First-principles data

HSE06 ΔSCF on r2SCAN geometries predicts that an O atom (neighbours Ga at 1.87 Å (which has 4 O), In at 2.13 Å (6 O), In at 2.16 Å (5 O)) in amorphous In-Ga-Zn oxide (In:Ga:Zn = 4:2:3) (defect-free, quenched sample 6) (remark: not checked against measurements; a learned potential made the glass) has an EB(O 1s) − ⟨EB(O 1s, defect-free film)⟩ of 0.01 eV.
LAK ΔSCF on r2SCAN geometries gives an O atom (neighbours Ga at 1.79 Å (which has 4 O), Ga at 1.98 Å (5 O), Ga at 1.98 Å (5 O); 2.69 Å from the defect) at interstitial H (charge -1; as H on metal; nearest metals Ga at 1.7 Å, Ga at 1.8 Å, Ga at 3.2 Å, Ga at 3.3 Å and Ga at 3.6 Å) in amorphous Ga-Zn mixed oxide with a molar Ga-to-Zn ratio of 2:1 (remark: not checked against measurements; a learned potential made the glass; usually not the lowest form at this charge; includes a lasting rearrangement of the glass; without the cell's charged background, about 0.2 eV higher per unit of positive charge) an EB(O 1s) − ⟨EB(O 1s, defect-free film)⟩ of 0.09 eV.
r2SCAN ΔSCF on HSE06 geometries gives an O atom (bonded to 2 Si at 1.63 to 1.65 Å with an angle of 136°; 2.8 Å from the defect's centre; 1.9 Å into the amorphous SiO2 from the interface) at a Si dangling bond (backed by three O) with added SH (charge 0; 3.3 Å into the amorphous SiO2 from the interface) in a stack of SiO₂ on (001)-oriented Si (remark: atoms' shifts narrowly missed their lab check; one small model of the interface) an O 1s binding energy shift with respect to the same atom without the defect of 0.19 eV.
HSE06 ΔSCF on r2SCAN geometries predicts that an O atom (of a hydroxyl; neighbours Ga at 1.86 Å (which has 4 O), Ga at 1.93 Å (4 O); H at 0.997 Å; 1.0 Å from the defect) at interstitial H (charge +1; as a hydroxyl; nearest metals Ga at 2.4 Å, Ga at 2.5 Å, Zn at 2.9 Å, Zn at 3.1 Å and Ga at 3.2 Å) in low-density amorphous InGaZnO₄ (5.24 g/cm³) (remark: a learned potential made the glass; without the cell's charged background, about 0.2 eV higher per unit of positive charge) has an EB(O 1s) − ⟨EB(O 1s, defect-free film)⟩ of 1.97 eV.
r2SCAN ΔSCF on r2SCAN+rVV10 geometries predicts that an O atom (bonded to H and C, and to Al of the surface) of intact adsorbed EtOH on bare (111)-oriented aluminum surface (at a coverage of 0.91/nm²) (remark: not checked against measurements) has a core-level O 1s binding-energy shift (relative to O bonded to H and C in gaseous EtOH, after adding the adsorbate-free surface's work function) of -0.55 eV, an initial-state part of the O 1s shift (relative to O bonded to H and C in gaseous EtOH, after adding the adsorbate-free surface's work function) of 2.67 eV and a final-state (screening) part of the O 1s shift (relative to O bonded to H and C in gaseous EtOH, after adding the adsorbate-free surface's work function) of -3.22 eV.
PBEsol ΔSCF on r2SCAN geometries gives the F_O–V_O complex in alpha-Al₂O₃ (charge +1, atom: O with 4 Al at 1.88 to 1.96 Å, 2.6 Å from the defect) (remark: such values missed their lab check) an O 1s core-level shift relative to the perfect crystal of 0.48 eV.
HSE06 ΔSCF predicts that an O atom (bonded to 3 Hf at 2.04 to 2.15 Å; 5.8 Å into the orthorhombic HfO2 from the interface) in a stack of o-phase HfO₂(100) on an amorphous Al₂O₃ layer (remark: atoms' shifts narrowly missed their lab check; one small model of the interface) has a shift in oxygen 1s binding energy from the average for atoms inside the orthorhombic-phase HfO₂ of -0.15 eV.
PBEsol ΔSCF on HSE06 geometries gives an O atom (bonded to 1 Ga at 1.91 Å, 1 Hf at 2.09 Å and 2 In at 2.16 to 2.33 Å; 2.2 Å from the defect's centre; 1.1 Å into the amorphous In3GaZn2O8 from the interface) at an O vacancy (charge +2; 1.6 Å into the amorphous In3GaZn2O8 from the interface) in a stack of all-amorphous HfO₂-on-In₃GaZn₂O₈ stack (remark: atoms' shifts narrowly missed their lab check; one small model of the interface; includes a wider rearrangement of the stack) an O 1s binding energy shift with respect to the same atom without the defect of 0.83 eV, a ΔEB^initial(O 1s) vs. the same atom without the defect of 0.88 eV and an O 1s chemical shift due to final-state effects, relative to the same atom in the defect-free system of -0.05 eV.
HSE06 ΔSCF on r2SCAN+rVV10 geometries predicts that an O atom (in C2H5O; bonded to C, and to Si of the surface) of reacted EtOH (split into C2H5O (on Si) and H (on N)) on pristine β-Si₃N₄(0001) (at a coverage of 0.67/nm²) (remark: not checked against measurements; the surface is metastable, as it has a lower form; other products may be lower) has a core-level O 1s binding-energy shift (relative to O bonded to H and C in gaseous EtOH) of -1.72 eV.
r2SCAN ΔSCF on HSE06 geometries gives an O atom (bonded to 1 Si at 1.60 Å and 1 Al at 1.77 Å with an angle of 131°; 0.5 Å into the amorphous Al2O3 from the interface) in a stack of all-amorphous Al₂O₃-on-SiO₂ stack (remark: atoms' shifts narrowly missed their lab check; one small model of the interface) an O 1s BE shift (reference: mean peak position inside the amorphous Al₂O₃ film) of -0.44 eV.
r2SCAN ΔSCF on r2SCAN+rVV10 geometries predicts that an O atom (in C3H6O2; bonded to H and C; donating an H bond to O) of reacted EtCOOH (turned into C4H9O2 (with CH3 from the slab, on Si)) on non-crystalline SiO₂ carrying 4.1 Si-CH₃ terminations per nm² of surface (at a coverage of 0.69/nm²) (remark: not checked against measurements; one small patch, and a learned potential made the glass; other products may be lower) has a core-level O 1s binding-energy shift (relative to O bonded to H and C in gaseous EtCOOH) of -2.11 eV, an initial-state part of the O 1s shift (relative to O bonded to H and C in gaseous EtCOOH) of -1.21 eV and a final-state (screening) part of the O 1s shift (relative to O bonded to H and C in gaseous EtCOOH) of -0.90 eV.
r2SCAN ΔSCF on r2SCAN+rVV10 geometries gives an O atom (in OH; bonded to H, and to 3 Co of the surface) of reacted MeSO3H (split into CH3O2S (on Co) and OH (on Co)) on bare (0001)-oriented cobalt surface (at a coverage of 1.19/nm²) (remark: not checked against measurements; other products may be lower) a core-level O 1s binding-energy shift (relative to O bonded to H and S in gaseous MeSO3H, after adding the adsorbate-free surface's work function) of -3.67 eV, an initial-state part of the O 1s shift (relative to O bonded to H and S in gaseous MeSO3H, after adding the adsorbate-free surface's work function) of -0.09 eV and a final-state (screening) part of the O 1s shift (relative to O bonded to H and S in gaseous MeSO3H, after adding the adsorbate-free surface's work function) of -3.58 eV.
PBEsol ΔSCF on HSE06 geometries predicts that an O atom (bonded to 2 Si at 1.69 to 1.75 Å and 1 Hf at 2.31 Å; 0.2 Å into the amorphous SiO2 from the SiO2/HfO2 interface nearest the channel's lower face) in a stack of Si(001)/nitrided SiO₂/HfO₂ stack (remark: atoms' shifts narrowly missed their lab check; one small model of the interface; a final state kept from drawing electrons into an empty level) has an O 1s binding energy shift with respect to the average peak position within the amorphous SiO₂ on the upper surface of the channel of 0.55 eV, an initial-state part of ΔEB(O 1s) w.r.t. the mean EB of interior sites in the amorphous SiO₂ atop the channel of 0.94 eV and a final-state contribution to the O 1s core-level shift relative to the mean line inside the amorphous SiO₂ on the upper face of the channel of -0.39 eV.
r2SCAN ΔSCF predicts that an O atom (neighbours Ga at 1.92 Å (which has 6 O), In at 2.01 Å (5 O), In at 2.28 Å (6 O); 2.87 Å from the defect) at an O vacancy holding one H (charge +1; as H on metal; the missing O was bonded to 1 In, 1 Ga and 2 Zn; nearest metals Zn at 1.9 Å, Zn at 1.9 Å, In at 2.3 Å, Ga at 2.9 Å and Ga at 3.6 Å) in a-InGaZnO (In:Ga:Zn = 1:1:2) (remark: not checked against measurements; a learned potential made the glass; without the cell's charged background, about 0.2 eV higher per unit of positive charge) has an EB(O 1s) − ⟨EB(O 1s, defect-free film)⟩ of -0.93 eV.
RPBE ΔSCF on r2SCAN+rVV10 geometries gives an O atom (bonded to H and C, and to Ti of the surface) of intact adsorbed CF3COOH on bare C54-TiSi2(001) (coverage 0.64 per nm²) (remark: not checked against measurements; the thin slab distorts; the surface is metastable, as it has a lower form) a ΔBE(O 1s) vs. O bonded to H and C in CF₃COOH(g), bare-surface work function added of -3.40 eV.
HSE06 ΔSCF on r2SCAN+rVV10 geometries gives an O atom (in C2H6HfO2; bonded to C and Hf, and to Hf of the surface) of the adsorbed product of the step O-H* + O-Hf(OMe)3* → (O)2Hf(OMe)2* + MeOH (earlier: Hf(OMe)4 monomer binds at O-H and loses OMe as MeOH) on hydroxyl-covered monoclinic HfO₂(1̄11) with OH densities of 2.3 nm⁻² (terminal) and 2.3 nm⁻² (bridging) (at a coverage of 0.76/nm²) (remark: not checked against measurements; the product may have lower forms) an O 1s BE shift (ref. O bound to C and Hf in Hf(OMe)4 vapor) of -0.44 eV.